{"compound": "Ag-Cr-Rh compound AgCrRh2", "space_group": "P4/mmm", "system": "on the lattice of MgCrRh2", "method": "r2SCAN+SOC", "density of states within about 0.2 eV of the Fermi level [states/eV per atom]": 0.882, "largest spin moment on one atom [μB]": 2.607, "largest orbital moment on one atom, in size [μB]": 0.025}
{"compound": "yttrium iron carbide (YFeC2)", "space_group": "P4/nmm", "method": "PET-OMat-S (machine-learned potential)", "elastic constant C44 [GPa]": 67.19, "Poisson's ratio (Hill average)": 0.276, "longitudinal speed of sound in a polycrystal [km/s]": 6.833, "transverse speed of sound in a polycrystal [km/s]": 3.803, "elastic Debye temperature [K]": 558.6}
{"compound": "V-Ru-Ir compound V2Ru3Ir3", "space_group": "R-3m", "system": "+5.4% shear strain between [0001] and [11-20]", "method": "HSE12s", "calculated band gap [eV]": 0.0}
{"compound": "BCuHgTe4Zn", "space_group": "I-4", "method": "PET-OMAD-S (machine-learned potential)", "formation energy [eV per atom]": 0.0}
{"compound": "Mg-Y-Rh-Ga compound MgYRh2Ga2", "space_group": "P-3m1", "method": "r2SCAN", "formation energy [eV per atom]": -0.8}
{"compound": "IInO6Pb", "space_group": "P312", "method": "PBEsol", "hole mass (harmonic mean over directions) [m_e]": 0.645, "shear modulus (Hill average) [GPa]": 36.22, "Young's modulus (Hill average) [GPa]": 96.02, "elastic constant C11 [GPa]": 186.9, "elastic constant C12 [GPa]": 109.7}
{"compound": "barium strontium mercury silicide (BaSrHgSi)", "space_group": "F-43m", "method": "r2SCAN", "density [g/cm³]": 5.915, "mean distance to the nearest neighbour [Å]": 3.458, "lattice constant a [Å]": 7.986, "mean distance from the Si site to its 8 nearest neighbours [Å]": 3.458}
{"compound": "zinc titanium tin oxide (Zn2Ti2SnO8)", "space_group": "C2/m", "method": "PBEsol", "volume [Å³ per atom]": 12}